Simulation summary

formula & symmetry & case & theory & remark & result \\
\hline
Y$_{4}$AsPSe$_{2}$ & P2/m & neutral selenium antisite on the arsenic site, simulation box of 32 atoms & rev-vdW-DF2 & - & mean density of states in a window of roughly ±0.4 eV centred on E$_{F}$ 0.338 states/eV per atom \\
TiMo$_{6}$CrN$_{8}$ & P$\bar{1}$ & neutral interstitial carbon atom, simulation box of 32 atoms & r²SCAN & - & mean density of states in a window of roughly ±0.4 eV centred on E$_{F}$ 0.348 states/eV per atom \\
La$_{2}$CoCuC & P4/mmm & neutral cobalt antisite on the carbon site, simulation box of 30 atoms & SOGGA11 & - & mean density of states in a window of roughly ±0.4 eV centred on E$_{F}$ 0.694 states/eV per atom \\
Ti$_{4}$Mo$_{2}$Si$_{5}$ & C2/c & antimony atom occupying a silicon lattice site (next to 4 Mo, 3 Si and 3 Ti), substituted fraction x = 1/20 & GGA-PBEsol & - & mean density of states in a window of roughly ±0.4 eV centred on E$_{F}$ 0.526 states/eV per atom \\
TaSnS$_{3}$Se & P3m1 & phosphorus atom occupying a sulfur lattice site (site 2 of 3), substituted fraction x = 1/12 & rev-vdW-DF2 & - & mean density of states in a window of roughly ±0.4 eV centred on E$_{F}$ 0.383 states/eV per atom \\
Ni4Pd & Immm & - & r²SCAN & - & mean density of states in a window of roughly ±0.4 eV centred on E$_{F}$ 1.178 states/eV per atom; spin polarization P close to the Fermi level -75.50 %; highest spin magnetic moment among all atomic sites 0.855 Bohr magnetons \\
Y4SeS3 & Cmmm & - & r²SCAN & - & mean density of states in a window of roughly ±0.4 eV centred on E$_{F}$ 0.403 states/eV per atom \\
VWIr2 & P4/mmm & neutral H interstitial, 32-atom cell & LDA & - & mean density of states in a window of roughly ±0.4 eV centred on E$_{F}$ 0.757 states/eV per atom \\
Co$_{6}$Pd$_{2}$FeNi & Amm2 & - & HSE & - & mean density of states in a window of roughly ±0.4 eV centred on E$_{F}$ 0.339 states/eV per atom; spin polarization P close to the Fermi level -37.60 %; highest spin magnetic moment among all atomic sites 3.388 Bohr magnetons \\
NiAg$_{7}$Al$_{8}$ & Pm$\bar{3}$m & - & GGA-PBEsol & - & mean density of states in a window of roughly ±0.4 eV centred on E$_{F}$ 0.390 states/eV per atom; highest zone-center phonon frequency of the computed cell 297.4 1/cm \\
NbMnIrAl & F-43m & Ga substituting for Al, 25% Ga & r²SCAN & doubtful: the average over energy may be far from the value at the Fermi level itself, and can even change the other way & mean density of states in a window of roughly ±0.4 eV centred on E$_{F}$ 0.133 states/eV per atom \\
HfTi2Al4 & I4/mmm & - & MS2 & - & mean density of states in a window of roughly ±0.4 eV centred on E$_{F}$ 0.701 states/eV per atom \\
MgRuIn2 & Cmcm & Os substituting for Ru, 1 in 6 & r²SCAN & - & mean density of states in a window of roughly ±0.4 eV centred on E$_{F}$ 0.378 states/eV per atom \\
Hf$_{6}$InPb & P$\bar{6}$m2 & - & r²SCAN & - & mean density of states in a window of roughly ±0.4 eV centred on E$_{F}$ 0.692 states/eV per atom; shear modulus (VRH average) 43.35 GPa; Young's modulus E in the Hill approximation 115.5 GPa; Hill-averaged Poisson ratio 0.333; longitudinal wave velocity of the polycrystalline aggregate 3.608 km/s; transverse wave speed c$_{T}$ in a polycrystalline solid 1.807 km/s \\
V$_{2}$Co$_{3}$NiSi$_{6}$ & R3m & neutral cobalt monovacancy (site 3 of 3), simulation box of 36 atoms & BEEF-vdW & - & mean density of states in a window of roughly ±0.4 eV centred on E$_{F}$ 0.502 states/eV per atom \\
ZrTi$_{3}$Ge$_{2}$ & I4mm & neutral interstitial nitrogen atom, simulation box of 30 atoms & r2SCAN+SOC & - & mean density of states in a window of roughly ±0.4 eV centred on E$_{F}$ 0.849 states/eV per atom \\
Pt$_{3}$In$_{2}$ & P6$_{3}$/mmc & tin atom occupying an indium lattice site (site 1 of 3), substituted fraction x = 1/16 & HSE & - & mean density of states in a window of roughly ±0.4 eV centred on E$_{F}$ 0.170 states/eV per atom \\
Ti$_{2}$Ni$_{9}$Zn & P4/mmm & - & TASK & - & mean density of states in a window of roughly ±0.4 eV centred on E$_{F}$ 0.651 states/eV per atom; spin polarization P close to the Fermi level -37.11 %; highest spin magnetic moment among all atomic sites 0.497 Bohr magnetons \\
Ta$_{4}$VMoC$_{4}$ & P$\bar{1}$ & scandium atom occupying a tantalum lattice site (site 2 of 2), substituted fraction x = 1/12 & r2SCAN+SOC & - & mean density of states in a window of roughly ±0.4 eV centred on E$_{F}$ 0.483 states/eV per atom \\
Ba$_{2}$IrGaN & P4/mmm & - & r²SCAN & doubtful: the cell's symmetry or starting geometry may have kept it from a lower structure & mean density of states in a window of roughly ±0.4 eV centred on E$_{F}$ 0.575 states/eV per atom \\
MnFe$_{2}$PtNi$_{12}$ & I4/mmm & neutral interstitial nitrogen atom, simulation box of 32 atoms & r2SCAN+rVV10 & - & mean density of states in a window of roughly ±0.4 eV centred on E$_{F}$ 0.750 states/eV per atom; spin polarization P close to the Fermi level -55.09 %; total spin magnetic moment of the cell 36.33 Bohr magnetons; highest spin magnetic moment among all atomic sites 3.734 Bohr magnetons \\
Ba$_{3}$CaIr$_{2}$O$_{9}$ & P$\bar{3}$m1 & nitrogen atom occupying an oxygen lattice site (next to 2 Ir), N doping level: 11.1% & LDA & - & mean density of states in a window of roughly ±0.4 eV centred on E$_{F}$ 0.281 states/eV per atom; total spin magnetic moment of the cell 0.001 Bohr magnetons; highest spin magnetic moment among all atomic sites 0.000 Bohr magnetons \\
Au$_{5}$Ag$_{6}$Sn & Immm & - & r2SCAN+SOC & - & mean density of states in a window of roughly ±0.4 eV centred on E$_{F}$ 0.283 states/eV per atom \\
Nb$_{8}$MoRh$_{7}$ & Fmmm & dopants on nearby sites & r²SCAN & - & mean density of states in a window of roughly ±0.4 eV centred on E$_{F}$ 0.856 states/eV per atom \\
SnGe$_{4}$C & I$\bar{4}$m2 & - & r2SCAN-L & - & mean density of states in a window of roughly ±0.4 eV centred on E$_{F}$ 0.196 states/eV per atom \\
cubic AuZr$_{3}$N & Pm-3m, #221 & - & r²SCAN & - & mean density of states in a window of roughly ±0.4 eV centred on E$_{F}$ 0.627 states/eV per atom; shear modulus (VRH average) 81.76 GPa; Young's modulus E in the Hill approximation 211.3 GPa; elastic stiffness c11 316.3 GPa; elastic stiffness c12 96.29 GPa; elastic stiffness c44 66.93 GPa \\
Hf$_{4}$S$_{4}$SeTe$_{3}$ & P3m1 & niobium atom occupying a hafnium lattice site (next to 3 S and 3 Se), substituted fraction x = 1/12 & r2SCAN+SOC & - & mean density of states in a window of roughly ±0.4 eV centred on E$_{F}$ 0.327 states/eV per atom \\
HfPtGe & P31m & neutral interstitial hydrogen atom, simulation box of 27 atoms & r²SCAN & - & mean density of states in a window of roughly ±0.4 eV centred on E$_{F}$ 0.300 states/eV per atom \\
Au$_{2}$Zn$_{2}$In & I4/mmm & - & GGA-PBEsol & - & mean density of states in a window of roughly ±0.4 eV centred on E$_{F}$ 0.313 states/eV per atom \\
ScTiMn$_{4}$ & F$\bar{4}$3m & hafnium atom occupying a scandium lattice site, substituted fraction x = 1/4 & WC & - & mean density of states in a window of roughly ±0.4 eV centred on E$_{F}$ 1.174 states/eV per atom; spin polarization P close to the Fermi level 31.55 %; total spin magnetic moment of the cell 9.203 Bohr magnetons; highest spin magnetic moment among all atomic sites 0.738 Bohr magnetons \\
MgRhSb & F$\bar{4}$3m & - & optB88-vdW & - & mean density of states in a window of roughly ±0.4 eV centred on E$_{F}$ 0.627 states/eV per atom \\
Co$_{4}$ZnGa$_{3}$ & P4/mmm & neutral cobalt monovacancy (next to 8 Ga), simulation box of 32 atoms & GGA-PBEsol & doubtful: the average over energy may be far from the value at the Fermi level itself, and can even change the other way & mean density of states in a window of roughly ±0.4 eV centred on E$_{F}$ 0.598 states/eV per atom \\